DFT results

* clean Mo(110), inhibitor layer of phenol (bound by phenol → C6H5O* + ½ H2), slab cell with a surface area of 1.54 nm²: r2SCAN+rVV10 (remark: this method missed its lab check on layers' densities and losses) reaction energy per added molecule (from 0 to 0.7 per nm²) -3.28 eV, reaction energy per added molecule (from 0.7 to 1.3 per nm²) -3.30 eV, reaction energy per added molecule (from 1.3 to 2 per nm²) -3.90 eV, reaction energy per added molecule (from 2 to 2.6 per nm²) -2.99 eV
* gallium phosphide (GaP), Al in an interstitial position (Al(i)): DFT-HSE06 (remark: the guest may have taken a host atom's site) distance from the Al atom to its nearest neighbour, P (charge +1) 2.31 Å
* a-SiN:H with 20 at.% H (Si44N62H26 model), reaction Si-H + H2 → Si-H + H2 of one molecule with one Si-H bond, single representative site, d(Si–H) = 1.45 Å, attacked Si coordination: 1 H + 3 N, leaving H coordination: 1 Si: r2SCAN+rVV10 (remark: this method missed its lab check on reaction energies; the glass is a bond-switching model; an exchange, so it measures only a rearrangement of the glass) free energy of reaction (each gas at 1 bar, with the by-product removed to the gas, 25 °C) 0.00 eV, free energy of reaction (each gas at 1 bar, with the by-product removed to the gas, 400 °C) 0.00 eV, free energy of reaction (each gas at 1 bar, with the by-product removed to the gas, 900 °C) 0.00 eV
* clean strained Si(001)-(2×1), ε∥ = −1.5%, reaction SiH4(g) → SiH3* + H* (dissociative adsorption) at the two atoms of one dimer (bare Si and bare Si), lateral cell area of 2.29 nm²: RPBE//r2SCAN+rVV10 (remark: r2SCAN+rVV10 missed its lab check on barriers) activation barrier (from the adsorbed state) 0.32 eV, transition-state energy (relative to the separated reactants) 0.33 eV, reverse barrier 1.98 eV
* initially bare CoSi2(111), ending in a Si-Co-Si trilayer, after adsorbing 24.6 F per nm², A = 1.10 nm² per surface cell: r2SCAN+rVV10 (remark: a rebuilt layer, which a real surface needn't reach) work function 7.05 eV, change in work function from the unmodified surface 1.72 eV
* the reaction HCN* → CN* + H* on Si-terminated Mo3Si(110): optB88-vdW//rev-vdW-DF2 (remark: not checked against measurements) reaction energy (each species adsorbed separately) 0.78 eV
* CH3CH2CH2C adsorbed on Ir(111): rev-vdW-DF2 shortest bond from adsorbate C to surface Ir 2.03 Å, longest C-C bond length within the adsorbate 1.54 Å
* the gas-phase reaction Zr(MeCp)2Me(OMe) + NH3 → Zr(MeCp)2Me(NH2) + MeOH: ωB97M-V//PBE0-D3(BJ) (remark: not checked against measurements) reaction enthalpy at 298 K 66.4 kJ/mol, Gibbs energy of reaction at 298 K and 1 bar 64 kJ/mol, Gibbs energy of reaction at 500 K and 1 bar 61 kJ/mol, Gibbs energy of reaction at 700 K and 1 bar 56 kJ/mol